Simulation summary

HfO3Sr in Cmcm by MACE-MPA-0 (machine-learned potential) -> volume 13.9 Å³/atom
Y2Sc2InN5 in R3m by PET-OMat-S (machine-learned potential) -> incompressibility 167 GPa
GeSi5 in Imm2, +2.4% [100]/[001] shear strain by DFT-r2SCAN -> mean NN distance 2.353 Å, shortest center-to-vertex distance in the Ge coordination polyhedron 2.379 Å, maximum first-shell Ge–neighbour separation r_max 2.404 Å
AlAs3BGa in P3m1, (0001) plane strained biaxially by -0.8% by HSE06@PBE -> computed bandgap 0.91 eV